DFT results

HSE06 with spin–orbit coupling predicts that free holes in In3VO7 in Cmcm has a highest power factor over relaxation time (300 K) of 19 ×10¹⁰ W/(m K² s), a highest power factor over relaxation time (600 K) of 33 ×10¹⁰ W/(m K² s) and a highest power factor over relaxation time (900 K) of 37 ×10¹⁰ W/(m K² s).

HSE06 with spin–orbit coupling predicts that free holes in HgCdTeSe in R3m has a highest power factor over relaxation time (with a coefficient of at least 100 microvolt per K, 300 K) of 3.1 ×10¹⁰ W/(m K² s).